interstitial O near the interface in model 2 of a-SiO2 on a-InGaZnO4, 1.1 Å deep in a-SiO2 from interface 2, 1 In + 1 O bonded in charge state +1, 3 In bonded in charge state -2, EF = VBM of amorphous InGaZnO4, O2-molecule chemical potential by DFT (r2SCAN) (remark: one site in one model; includes a wider rearrangement of the stack; the defect moves or rebonds away from this site; not checked against measurements) => ΔEf, charge state -2 3.04 eV
second intermediate in the aqueous cleavage of the Ge-Ge bond of Ge(GeH3)(OH)F-GeH3 (a cluster model of germanium) by F⁻, 3 further explicit waters, etchant at 1 mol/L, associative path; at this point: with the bond broken and a new group on the center by B3LYP-D4/C-PCM => Ge–Ge(leaving group) distance 4.387 Å
In-Ga-Zn oxide (amorphous, 3:2:1 metal atomic ratio), 12 Zn atoms, non-defective cell, melt-quench realization 5 by HSE06 on r2SCAN geometries (remark: such values missed their lab check; a learned potential made the glass) => mean abs(C_Q) of Zn-67 over all sites 20.5 MHz, ⁶⁷Zn QCC C_Q (mean magnitude over the 6 atoms with oxygen coordination number 4) 23.0 MHz, ⁶⁷Zn QCC C_Q (mean magnitude over the 5 atoms with oxygen coordination number 5) 17.7 MHz
gas-phase insertion TaH3Cp2 + SiHCl → TaH2(SiH2Cl)Cp2 by PW6B95-D3(BJ)//ωB97X-D3(BJ) (remark: the same calculation in ωB97M-V missed its lab check on transition metals' reaction enthalpies) => H(products) − H(reactants) at 298 K -268.6 kJ mol⁻¹
amorphous ternary oxide containing gallium and zinc in a mole ratio of 1 to 1, O atom (bonded to 1 Ga and 2 Zn; 3.46 Å from the defect) at an O vacancy (charge 0; the missing O was bonded to 1 Ga and 3 Zn; nearest metals Zn at 1.4 Å, Zn at 1.8 Å, Zn at 2.1 Å, Ga at 2.2 Å and Ga at 3.5 Å) by DFT (r2SCAN) (remark: such values missed their lab check; a learned potential made the glass) => ¹⁷O NMR quadrupolar coupling parameter C_Q 4.33 MHz, ηQ 0.67
distorted cubic TaN(100), bare, with adsorbed MoOCl4, intact molecule, surface coverage 0.65 nm^-2 by RPA@PBEsol//r2SCAN+rVV10 (remark: not checked against measurements; partly dissociated, with a bond stretched by over 18%; the thin slab distorts; the surface is metastable, as it has a lower form; at best metastable, as a reacted form is lower in r2SCAN+rVV10) => energy of adsorption, negative when adsorption is favorable -7.26 eV
reaction Rh(CH3C(O)CHC(CH2)O)(cod)* → Rh(cod)* + CH3C(O)CHC(CH2)O* on Rh(100), cod: 1,5-cyclooctadiene by optB88-vdW//rev-vdW-DF2 (remark: the same calculation in rev-vdW-DF2 missed its lab check; a bond is so stretched that an adsorbate may be little more than its pieces; the saddle has no imaginary mode on a rigid slab; the barrier may be too low, as DFT didn't follow the whole path) => activation energy (Ea) relative to the adsorbed reactant state 0.42 eV
amorphous Ga-Zn oxide (Ga:Zn = 2:1), O atom (bonded to 2 Ga and 1 Zn; 2.87 Å from the defect) at an O vacancy with one H 2.8 Å away (charge -1; as H on metal; the missing O was bonded to 2 Ga and 1 Zn; the metals nearest to the vacant site are Ga at 1.5 Å, Ga at 1.5 Å, Zn at 2.6 Å, Ga at 3.5 Å and Zn at 3.5 Å) by LAK on r2SCAN geometries (remark: such values missed their lab check; a learned potential made the glass; metals trap two of the electrons) => ¹⁷O NMR quadrupolar coupling parameter C_Q 4.56 MHz
N2H4* on Mo(321) with C5H5 preadsorbed at 2.4 nm⁻², lateral cell area: 1.67 nm² by r2SCAN+rVV10//rev-vdW-DF2 (remark: the same calculation in rev-vdW-DF2 missed its lab check on clean surfaces; the layer has a lower arrangement that the search missed; the clean surface's cell may differ in width) => ΔΔE_ads vs. clean surface (positive = weaker binding) 0.40 eV
NbN(100) from a bare start, with 5.2 N per nm² substituted, each by 3 F, removal of one surface atom as NF3(g), A = 0.78 nm² per surface cell by r2SCAN+rVV10 (remark: not checked against measurements; a rebuilt layer, which a real surface needn't reach; an upper bound; the slab may be too thin) => E_rem, lowest value among the sites found, any ligands sourced from the surface 14.42 eV
a regular Si-O bond near the interface of SiO2 on the polar faces of 4H-SiC (model 3), 0.2 Å into the amorphous SiO2 from interface 1, the Si face, (0001), of 4H-SiC against SiO2, total charge 0, reaction: Si-O + H2O → Si-OH + H-O by RPBE (remark: one path at one site in one model; a route with other bond changes is lower; HSE06 and r2SCAN have different tops; r2SCAN's zero-point terms may not suit the hybrids; not checked against measurements) => ETS relative to neutral site + H2O(g) 2.20 eV
aqueous cleavage of the Si-O bond of Si(OH)3-OAs(OH)2 (a cluster model of arsenic-doped oxide) by water (helped by NH3), 3 additional explicit water molecules, 1 M etchant, associative mechanism by LC-ωPBE-D3(BJ)/SMD//B3LYP-D4 (remark: this method missed its lab check; the change with temperature is unreliable) => base-10 logarithm of the per-bond Eyring rate in s⁻¹ at 80 °C and an etchant concentration of 1 mol L⁻¹ 2.3
cubic Ga3AlP4 in P-43m, rhenium substitutional on aluminum, atomically ordered alloy by hybrid DFT (HSE06) => ZPL energy for electron capture by the +1 charge state 1.76 eV, Franck–Condon shift for electron capture at charge +1 0.10 eV, peak emission energy Eem for electron capture at charge +1 (if radiative) 1.66 eV, emission FWHM at room temperature for electron capture in charge state +1 0.17 eV
rock salt GaN with Mg on 6.25% of the cation sites and W on 2.08% of the cation sites, stress-free, one quasi-random Ga44Mg3WN48 cell by r2SCAN+rVV10 (remark: the same calculation in HSE06 missed its lab check) => calculated bandgap (counting any defect levels) 1.4 eV
unsupported 5-cation-layer (111) slab cleaved from ferroelectric o-HfO2 (Pca21), polar axis along c, 3 HCl adsorbed on each surface per 45 Å² cell by LDA on r2SCAN+rVV10 geometries (remark: not checked against measurements; sensitive to the arrangement of H) => vacuum-level shift on going from the negatively to the positively polarised face -2.07 eV
splitting of surface-bound CH3CH2OH into surface-bound CH3CH2O and H on the iridium (111) surface already carrying 1.9 cyclopentadienyl ligands per square nanometer, lateral cell area: 1.61 nm² by rev-vdW-DF2 (remark: not checked against measurements; the layer has a lower arrangement that the search missed) => ΔE_rxn (species adsorbed separately) 0.03 eV
PH3 on Cl-functionalized α-cristobalite SiO2(101) (4.9 Cl per nm²), intact molecule, surface coverage 0.61 nm^-2 by HSE06-D3//r2SCAN+rVV10 (remark: not checked against measurements) => energy of adsorption, negative when adsorption is favorable -0.28 eV
the reaction SiH3CH3* → CH3* + SiH3* on Ni/Si-terminated NiSi(111) precovered with 1.9 (EtCp) per nm², 1.54 nm² cell by RPBE//rev-vdW-DF2 (remark: not checked against measurements) => ΔE_rxn (species adsorbed separately) -1.31 eV
vacancy on the Si site near the interface of the ZrO2/SiO2 layers on Si(001), upper Si(001)/SiO2 interface 1, 1.7 Å into the Si, site with 4 Si bonding partners, EF at the VBM of Si, against Si by DFT (r2SCAN) (remark: one site in one model; includes a wider rearrangement of the stack; not checked against measurements) => ΔEf, charge state 0 3.38 eV, ΔEf, charge state -1 3.76 eV
amorphous ternary oxide containing indium and gallium in a mole ratio of 3 to 1, O atom (bonded to 2 In and 1 Ga; to 3 In and 1 Ga without the defect; 3.21 Å from the defect) at interstitial H (charge -1; as H on metal; nearest metals In at 1.8 Å, In at 1.9 Å, In at 3.0 Å, In at 3.1 Å and In at 3.1 Å) by DFT (r2SCAN) (remark: not checked against measurements; a learned potential made the glass; usually not the lowest form at this charge; without the cell's charged background, about 0.2 eV higher per unit of positive charge; with the core hole its sign may differ) => initial-state oxygen 1s core-electron binding energy minus its mean value in the film without defects -0.27 eV, O 1s binding energy shift without final-state effects, relative to the same atom in the absence of the defect -0.20 eV
the gas-phase addition Nb((CH3)3CN)(N(CH3)2)3 + BCl3 → Nb(BCl2NC(CH3)3)(N(CH3)2)3Cl by ωB97X-D3(BJ) => first reactant's Hirshfeld charge on niobium 0.78 e, length of the reacting B–Cl bond in the second reactant 1.74 Å, B–Cl Mayer bond order in the second reactant (reacting bond) 1.33, Hirshfeld atomic charge q(B) in the second reactant 0.16 e
Zr(NMe2)4 adsorbed on Si(111), with one Cl on each top Si atom, intact molecule, surface coverage 0.87 nm^-2 by rev-vdW-DF2//r2SCAN+rVV10 (remark: not checked against measurements; the gap nearly closes, so it's sensitive to the cell and method) => energy of adsorption, negative when adsorption is favorable -0.58 eV
HCN* → CH* + N* on the Mo/Si-terminated (110) surface of tetragonal MoSi2 by harmonic transition-state theory on optB88-vdW//rev-vdW-DF2 (remark: the same calculation in rev-vdW-DF2 missed its lab check on barriers) => lg(k_fwd/s⁻¹) at 200 °C 0.0, lg(k_fwd/s⁻¹) at 300 °C 2.4, lg(k_fwd/s⁻¹) at 400 °C 4.1, log10 of the backward rate constant in site⁻¹ s⁻¹ at 300 °C and unit coverages -9.3, reactive sticking coefficient at 300 °C (log10) 0.0
the reaction RuCp2* → Ru(Cp)* + (Cp)* on Ru(10-15) precovered with 8.9 CO per nm², 1.69 nm² cell by harmonic transition-state theory on r2SCAN+rVV10//rev-vdW-DF2 (remark: the same calculation in rev-vdW-DF2 missed its lab check on clean surfaces' barriers; an adsorbate's ring lies on the surface, and has nearly left its metal; the saddle has no imaginary mode on a rigid slab; may be too fast, as any rise to the separated fragments isn't counted) => lg(k_fwd/s⁻¹) at 200 °C 1.0, lg(k_fwd/s⁻¹) at 300 °C 3.0, lg(k_fwd/s⁻¹) at 400 °C 4.4
clean (10-10)-oriented GaN surface, Ta atom (bonded to 5 Cl, and to 2 N of the surface) of intact adsorbed TaCl5, areal coverage of 1.01 per square nanometer by r2SCAN ΔSCF on r2SCAN+rVV10 geometries (remark: its lab check passed, but had no case like this; partly dissociated, with a bond stretched by over 18%; its calibration, in a metal, may not carry over; less sure, as electrons probably drifted into a level that the hole pulls down; less sure for a transition metal in a compound) => EB(Ta 4f7/2) (adsorbate-free surface E_vac = 0, calibrated to one experimental line) 31.37 eV
amorphous Ga2O3, Ga atom (neighbours O at 1.85, 1.89 and 1.95 Å; H at 1.67 Å; nearest metal Ga at 2.95 Å; 1.52 Å from the defect) at an O vacancy holding one H (charge 0; as H on metal; the missing O was bonded to 3 Ga; nearest metals Ga at 1.5 Å, Ga at 1.7 Å, Ga at 2.7 Å, Ga at 2.8 Å and Ga at 3.4 Å) by LAK on r2SCAN geometries (remark: a learned potential made the glass; this form is never the stable one in HSE06) => local s spin magnetization inside the PAW sphere 0.000 electrons, atomic p spin population (PAW sphere) 0.019 electrons, local d spin magnetization in the PAW sphere 0.018 electrons
hydrogen-passivated Si0.5Ge0.5(100)-2×1 surface (one H on each dimer atom), surface Ge atom (bonded to 2 H and 2 Si; 0.1 Å above the adsorbate-free surface's top heavy atom) beside intact adsorbed NH, areal coverage of 0.82 per square nanometer by r2SCAN+rVV10 (remark: one random arrangement of the alloy; at best metastable, as a reacted form is lower; a bond of the surface opens) => shortest Ge–H bond 1.53 Å, max. Ge-H bond distance 1.54 Å, shortest Ge–Si bond 2.38 Å, max. Ge-Si bond distance 2.39 Å
wurtzite Al0.67Sc0.33N with C on 2.08% of the anion sites and O on 2.08% of the anion sites, stress-free, one quasi-random Al32Sc16CN46O cell, lowest unconstrained path found for polarization reversal in 48 formula units by DFT (LDA) (remark: not checked against measurements) => ΔEsw (switching barrier) 58.2 meV per formula unit
α-Al2O3, tantalum substitutional on aluminum, charge 0, spin 1, about C3 symmetry, nucleus: O with 4 Al at 1.86 to 2.00 Å, 3.22 Å from the atom with the most spin, mean of 3 alike by r2SCAN on HSE06 geometries => ¹⁷O NQCC 2.20 MHz, Voronoi atomic spin population ρ 0.011 electrons
gaseous WCl5(OtBu)⁻, doublet, anion of: (tert-butoxo)pentachlorotungsten by ωB97X-D3(BJ) => ZPVE 3.622 eV
(0001)-oriented wurtzite Ga0.67Sc0.33N between short-circuited vanadium-terminated VN(111) electrodes, single-domain film 8 cation planes thick, less abundant cation ordered in zigzag chains, VN in the rock-salt structure strained to match the film by LDA on r2SCAN+rVV10 geometries (remark: the same calculation in r2SCAN+rVV10 missed its lab check; an interface reacted; rough, as the potential in the film isn't linear; includes any change in the interface's bonding) => n-type Schottky barrier for P away from the electrode relative to P toward it -0.03 eV
VC in Fm-3m, B trapped at a vacancy of C, B next to 6 V by r2SCAN+rVV10 on rescaled r2SCAN geometries (remark: not checked against measurements; run without spin, though r2SCAN would give the crystal moments) => interstitial B–vacancy binding energy without zero-point correction (positive = attractive) 1.11 eV, trapping energy of interstitial boron at the vacancy (positive if trapping is favourable, including r2SCAN zero-point energy) 1.12 eV